First-principles data

PBE0@PBE gives a two-dimensional structure of ZrAsBr (-1.2% uniaxial strain in its plane, at right angles to a shortest lattice vector) a computed minimum direct band gap of 3.069 eV.